DFT results

Compound & Symmetry & Case & Functional & Remark & Result & experiment \\
\hline
SrMg2Sb2 & P-3m1 & - & r2SCAN & - & r2SCAN high-frequency relative permittivity 8.46 & - \\
LiTaWO6 & R3 & - & r2SCAN & - & ε(0) 42.5 & - \\
CsLa(SeO4)2 & P21/c & - & r2SCAN & - & ε(0) 8.3 & - \\
LaZnGeI & P-3m1 & - & HSE06 & - & computed bandgap energy 0.90 eV & - \\
orthorhombic RuOsGe$_{3}$ & Pnc2, orthorhombic & - & r2SCAN+rVV10 & - & ε(0) 64.2 & - \\
tetragonal Li$_{2}$ZnIn$_{2}$ & P4/m, tetragonal & wavelength: 300, thickness: 10 & r2SCAN, for the best-conducting or the mean polarisation & - & lowest plasmon energy for the most conductive or the average polarisation 11.70 eV & - \\
tetragonal LaIrGe$_{3}$ & I4mm, tetragonal & element: La & PBEsol, harmonic & - & softest optical mode frequency at q = 0 in GGA-PBEsol (negative if unstable) 94 cm-1; PBEsol maximum zone-center phonon frequency without the nonanalytic term 261 cm-1; lowest phonon frequency at cell-doubling q-points (PBEsol, negative if imaginary) 58 cm-1; PBEsol minimum phonon frequency ω$_{min}$ (negative if imaginary, otherwise set to 0) 0 cm-1; maximum lattice vibrational frequency at the PBEsol level 281 cm-1; average phonon frequency (PBEsol) 148 cm-1 & - \\
monoclinic BaBe$_{2}$(PO$_{4}$)$_{2}$ & P2$_{1}$/c, monoclinic & - & r2SCAN & without LO-TO splitting & highest Γ-point phonon frequency 1196 cm-1 & - \\
La4SnSe3 & Pm-3m & - & r2SCAN+rVV10 & - & E$_{form}$ -1.95 eV atom⁻¹ & - \\
tetragonal KNaNb$_{2}$N$_{4}$ & I$\bar{4}$, tetragonal & - & HSE06 & - & magnetization M 0.00 Bohr magnetons per atom & - \\
cubic LiNbPtZn & F$\bar{4}$3m, cubic & - & HSE06 & - & computed bandgap energy 0.91 eV & - \\
orthorhombic LiLaCdSb$_{2}$ & Cmc2$_{1}$, orthorhombic & - & r2SCAN+rVV10 & - & density 6.10 g/cc; decomposition energy ΔE$_{d}$ (compound minus competing phases) 35 meV/atom; cohesive energy 3.40 eV atom⁻¹ & - \\
monoclinic VO(OH) (vanadium oxyhydroxide) & Pc, monoclinic & - & r2SCAN+D4 & - & density 4.25 g/cc; decomposition energy ΔE$_{d}$ (compound minus competing phases) 17 meV/atom & VO(OH) (montroseite, Pnma): density = 4 g/cm³ \\
monoclinic CdSbO$_{2}$Br & P2$_{1}$/m, monoclinic & - & r2SCAN+rVV10 & - & volume 18.9 A^3/atom & - \\
tetragonal TlYO & P4/nmm, tetragonal & - & r2SCAN+rVV10, from the Fermi surface & - & average Drude plasma frequency 4.86 eV & - \\
orthorhombic Fe$_{3}$O$_{4}$ (iron(II,III) oxide) & Imma, orthorhombic & - & r2SCAN+U & - & density 5.11 g/cc; decomposition energy ΔE$_{d}$ (compound minus competing phases) -26 meV/atom & Fe3O4 (magnetite, Fd-3m): density = 5.2 g/cm³ (synthetic) \\
trigonal Li$_{2}$B$_{3}$N$_{3}$I$_{2}$ & P321, trigonal & - & rev-vdW-DF2 & - & density 3.17 g/cc; decomposition energy ΔE$_{d}$ (compound minus competing phases) 29 meV/atom & - \\
HfOs3B & Pm-3m & - & r2SCAN & - & density 18.09 g/cc; cohesive energy 7.74 eV atom⁻¹; electronic density of states at the Fermi level N(E$_{F}$) 0.391 per eV per atom & - \\
hexagonal RhSeBr & P6$_{3}$mc, hexagonal & - & r2SCAN & - & computed Kane energy at the minimum direct band gap 0.50 eV & - \\
TlTe2 & I4/mmm & - & r2SCAN+rVV10 & - & ω$_{p}$ (maximum over directions) 8.39 eV; largest minus smallest principal plasma frequency 7.93 eV & - \\
cubic TlHgTaF$_{6}$ & F$\bar{4}$3m, cubic & - & r2SCAN, of the electrons alone, at long wavelengths & - & optical refractive index 1.548; birefringence Δn 0.000 & - \\
rhombohedral Ag$_{2}$PtBr$_{6}$ & R$\bar{3}$, rhombohedral & - & HSE06 & - & computed bandgap energy 2.06 eV & - \\
monoclinic HfGeTe$_{2}$Se & P2$_{1}$/m, monoclinic & gap: G0W0, wavelength: 1064, thickness: 500 & r2SCAN+rVV10 with independent particles and G0W0's gap, at long wavelengths & - & independent-particle refractive index in the long-wavelength limit 3.49; independent-particle birefringence Δn in the long-wavelength limit 0.511 & - \\
LaCuZnP2 & P3m1 & - & r2SCAN & - & ε$_{∞}$ 16.02; lowest zone-centre optical mode frequency 74 cm-1; frequency of the highest optical mode at the Γ point (LO–TO splitting included) 339 cm-1 & - \\
orthorhombic CsAu$_{2}$PS$_{4}$ & I222, orthorhombic & - & r2SCAN+rVV10 & - & E$_{form}$ -0.53 eV atom⁻¹ & - \\
tetragonal KBrF$_{4}$ (potassium tetrafluorobromate) & I4/mcm, tetragonal & - & r2SCAN+rVV10 & - & ε(0) 5.3 & - \\
Rb2Sn2O3 & C2/c & - & r2SCAN+rVV10 & - & electron DOS mass 0.47 mₑ; electron effective mass in the lightest direction 0.18 mₑ; heaviest principal electron mass 1.35 mₑ; energy separation to the next conduction band at the CBM 0.45 eV; hole density-of-states effective mass 0.27 mₑ; smallest principal effective mass of holes 0.22 mₑ & - \\
cubic La$_{4}$Ga$_{3}$ & I$\bar{4}$3d, cubic & - & r2SCAN & - & volume 29.6 A^3/atom & - \\
CaPd2Ge2 & I4/mmm & - & r2SCAN & - & hyperbolic bandwidth 0.00 eV; C* value in CIELAB colour space 19; L* 78; a* 1; color coordinate b* 19; smallest eigenvalue of the plasma frequency tensor 5.29 eV & - \\
tetragonal La$_{2}$TaON$_{3}$ & I4mm, tetragonal & - & r2SCAN, harmonic & - & min ω$_{opt}$(Γ) (r2SCAN, < 0 if imaginary) 65 cm-1; max. phonon frequency at q = 0 (r2SCAN, without NAC) 695 cm-1; lowest phonon frequency at cell-doubling wave vectors from r2SCAN (negative values denote imaginary modes) -112 cm-1; phonon ω$_{min}$ (r2SCAN, negative if imaginary, else 0) -112 cm-1; highest lattice vibrational frequency from the r2SCAN meta-GGA 949 cm-1 & - \\
cubic K$_{3}$TlF$_{4}$ & Pm$\bar{3}$m, cubic & - & derived from a calculation of effective masses (r2SCAN on HSE06's structure, without spin-orbit coupling) & - & heavier-to-lighter carrier mean effective mass ratio (r2SCAN) 1.19 & - \\
tetragonal SrHF (strontium hydride fluoride) & P4/nmm, tetragonal & - & HSE06 & - & computed direct band gap 4.03 eV & - \\